Computed values

r²SCAN predicts that SnGa2Ir2 [P-3m1, trigonal] has a calculated energy gap of 0.0 eV.

AM05 gives VRuNiPt [Pmmm] a calculated energy gap of 0.0 eV.

WC gives Cd5TaSc4 [P4/mmm, tetragonal] a calculated energy gap of 0.0 eV.

SG4 predicts that TiNb2Ru4Al [R-3m] (R-3m order with 100% unlike pairs) has a calculated energy gap of 0.0 eV.

vdW-DF3-opt1 predicts that Ga3B5N5P3 [P3m1] has a calculated energy gap of 0.0 eV.

r2SCAN+D3(BJ) predicts that Pt2HfSe3Te3 [P3m1, trigonal] has a calculated energy gap of 0.0 eV.

MS-B86bl predicts that Co2CrGe [P4/mmm, tetragonal] (at a pressure of 2 GPa) has a calculated energy gap of 0.0 eV.

r2SCAN+D3(BJ) predicts that C2H4O2SSe [Pc, monoclinic] has a calculated energy gap of 3.3 eV.

M06-SX predicts that ZnAs2F12 [P-1, triclinic] has a calculated energy gap of 7.6 eV.

r2SCAN+SOC predicts that SnGaInPt3La3 [Pm, monoclinic] (-3% (100) biaxial strain) has a calculated energy gap of 0.0 eV.

SG4 predicts that Al8W [I4/mmm, tetragonal] has a calculated energy gap of 0.0 eV.

rev-vdW-DF2 predicts that YbOCl [R-3m, rhombohedral] (-1% axial strain in the [11-20] direction) (remark: 4f levels left out) has a calculated energy gap of 4.5 eV.

LDA predicts that Al2AuCuSe4 [I-4, tetragonal] (at a pressure of 1 GPa) has a calculated energy gap of 0.5 eV.

AM05 predicts that SnSrS3 [Cmcm, orthorhombic] has a calculated energy gap of 0.2 eV.

B1WC predicts that orthorhombic PbCsBr3 [Pnma, orthorhombic] has a calculated energy gap of 3.7 eV.

LAK gives Cr2FeScO6 [R3, rhombohedral] (remark: not the ground state) a calculated energy gap of 1.4 eV.

mBEEF predicts that diamond (C) has a calculated energy gap of 4.5 eV. Measurements on it find a band gap of 5.47 eV (diamond II).

DSH predicts that HfYNO2 [I212121, orthorhombic] has a calculated energy gap of 4.1 eV.

HSE06+D3 predicts that C6H9BrN2Se2 [C2/c] has a calculated energy gap of 3.3 eV.

OFR2 predicts that PtNi3Rh4Ge4 [P-43m, cubic] (at a pressure of 3 GPa) has a calculated energy gap of 0.0 eV.

LDA predicts that InB6Sb7 [R3, rhombohedral] has a calculated energy gap of 0.7 eV.

HSE06 gives CuUKSe3 [Cmcm, orthorhombic] (remark: doubtful) a calculated energy gap of 2.1 eV.

r2SCAN+rVV10 gives InNi3Sc4 [R-3m, rhombohedral] a calculated energy gap of 0.0 eV.

HSE12s gives Mo2W3Ta2 [R-3m, rhombohedral] a calculated energy gap of 0.0 eV.

HSE06 predicts that SnLa2MgO6 [R-3, rhombohedral] has a calculated energy gap of 6.0 eV.

HSE06 gives rutile NiF2 [P42/mnm] a calculated energy gap of 6.0 eV. In experiments on NiF2 (P42/mnm), the band gap is 9.0 eV.

GGA-PBEsol gives PtCu6Al [P-6m2] a calculated energy gap of 0.0 eV.

HSE06 predicts that NiAuAgSb [P3m1, trigonal] has a calculated energy gap of 0.0 eV.

HSE06 gives NiZr2S4 [Cm, monoclinic] (-1.5% axial strain in the [010] direction) a calculated energy gap of 0.7 eV.

r²SCAN predicts that CdPt2Mn [P4/mmm, tetragonal] has a calculated energy gap of 0.0 eV.

HSE06 gives Ru2O3 [C2/m, monoclinic] (fixed V2O3 cell) a calculated energy gap of 0.0 eV.

HSE06 gives LaB6 [P4/mmm, tetragonal] (fixed PuB6 cell) a calculated energy gap of 0.0 eV.